First-principles data

A surface Si atom (bonded to 3 Co and 2 Si, and to N and Sn of the adsorbate; 0.1 Å above the adsorbate-free surface's top heavy atom) beside reacted Sn(NMe2)4 (split into C6H18N3Sn (on Co and Si) and C2H6N (on Si)) on bare CoSi2(111) slab whose topmost trilayer is Si–Co–Si (at a coverage of 0.91/nm²) was studied in r²SCAN+rVV10 (remark: other products may be lower), where its smallest bonded Si–Co distance equals 2.22 Å, its maximum bond distance r_max(Si–Co) equals 2.33 Å, its minimum Si–Si bond length equals 2.53 Å, its d_max(Si–Si) equals 2.54 Å, its Si(surface)-N(adsorbate) bond distance equals 1.92 Å and its Si(surface)-Sn(adsorbate) bond distance equals 2.80 Å.